DFT results

A neutral Ga interstitial (Ga_i) in AlGa4P3Sb2 (Cm) (30-atom cell, μ_i = μ_i(pure element)) was studied in HSE06 (remark: doubtful: it includes the strain energy of another functional's geometry), where its formation energy equals 3.05 eV.

Within HSE06, the (001) face of Ga12Mn (Im-3) (d_slab = 11.2 Å) is found to have a calculated band gap of 0.00 eV.

Within PBEsol, a neutral Sc vacancy (VSc) (site 2 of 2) in O3ScY (R3) (30-atom cell, μ_i = μ_i(pure element)) is found to have a formation energy of 12.78 eV.

The (001) surface of AuAg (Imma) (10.1 Å film) was studied in MS-B86bl, where its calculated band gap equals 0.00 eV.

P replacing O (PO) (3-fold site) in orthorhombic CuGeO3 (on 1 of 24 sublattice sites) was studied in rVV10 (remark: not the ground state; doubtful), where its net spin moment of the cell equals 5 μB.

Within r2SCAN+D3(BJ), 1T-PtS2 (P-3m1) is found to have a lattice constant a of 3.552 Å and a lattice constant c of 5.091 Å. As measured, it has a = 3.55, c = 5.03 Å (CdI2 type (C6)).

The (001) face of AgCl2Cs (P4/nmm) (d_slab = 9.7 Å) was studied in HSE06, where its ionization energy equals 6.04 eV.

Within r2SCAN, Mg replacing In (MgIn) in B1 InN (on 1 of 16 sublattice sites) is found to have a calculated widest gap near the Fermi level of 0.537 eV and a calculated gap between filled and empty levels of 0.000 eV. In the lab, undoped InN (wurtzite, P63mc) shows a band gap of 0.67 eV (300 K).

Within GAM, a (110) surface slab of AgPdSr2 (approximately 13 Å thick, with Cu on the outermost Ag sites) is found to have a work function of 2.52 eV.

Within r2SCAN, Bi replacing Sc (BiSc) (6-fold site) in Br12CSc7 (R3) (14.3% Bi substitution) is found to have a lattice constant a of 13.95 Å, a lattice constant c of 9.961 Å, a mean distance from the doped site to its 6 nearest neighbours of 3.112 Å and a change in volume per atom of 9.364 %.

A neutral C vacancy (VC) (site 2 of 3) in C5GeSi6 (P-4m2) (48-atom simulation cell) was studied in PBEsol (remark: doubtful: a label or description may not fit the structure that was computed), where its mean outward shift of the defect site's first shell of neighbours equals -0.258 Å.

Within HSE06, the (100) surface of Ba4SbBiO (I4mm) (5.2 Å film) is found to have a calculated smallest direct gap of 1.060 eV.

Within rev-vdW-DF2, HfS8Zr3 (R-3m) (remark: without LO-TO splitting) is found to have a highest zone-center phonon of 321 cm⁻¹.

Cd substituting for Tl in BaTl2S2 (R-3m) (1 in 14) was studied in BEEF-vdW, where its calculated widest gap near the Fermi level equals 0.960 eV and its calculated gap between filled and empty levels equals 0.218 eV.

Within r2SCAN, Al2Hf3In2Ti (I4mm) is found to have a density of 9.302 g/cm³, a mean distance to the nearest neighbour of 2.918 Å, a lattice constant a of 4.239 Å, a lattice constant c of 17.22 Å, a mean distance from Ti to its 12 nearest neighbours of 2.997 Å and a mean distance from Hf to its 12 nearest neighbours of 3.021 Å.

Within PBEsol, the (11-20) face of AlO6RuSr (P312) (d_slab = 5.0 Å) is found to have a magnetic moment of 0.11 μB per atom.

Within r2SCAN, the (001) surface of Li2AuSn2 (I41/amd) (19.6 Å film) is found to have a surface energy of 0.99 J/m².

Within PBEsol, the (010) face of GaNbO4 (Pnc2) (d_slab = 9.3 Å) is found to have an electron affinity of 5.61 eV.

The (11-20) face of H6IrLiRb2 (P-3m1) (d_slab = 5.9 Å) was studied in r2SCAN, where its surface energy equals 0.33 J/m².

Within PBEsol, the (010) surface of Ag5Sn (Cmmm) (6.0 Å film) (remark: doubtful) is found to have a work function of 4.28 eV.

BiSb2ScSe3Te3 (Pm) was studied in rev-vdW-DF2, where its volume equals 29.7 Å³ per atom.

Within PBEsol, ClIK2O6 (Pm) (remark: doubtful) is found to have an electron effective mass of 0.70 electron masses.

A neutral N vacancy (VN) in Al2CN2Ti5 (R-3m) (40-atom cell, μ_i = μ_i(pure element)) was studied in r2SCAN, where its formation energy equals 3.96 eV.

Within PBEsol, Al4Ni2Rh (I4/mmm) is found to have a volume of 13.7 Å³ per atom.